DFT results

Rh3Ir intermetallic (Pm-3m) (uniaxial ε_[001] = +3%, ε⊥ = 0) was studied in DFT (PBEsol), where its minimum optical phonon frequency ω_min at the Γ point (imaginary modes negative) equals 141.1 cm^-1.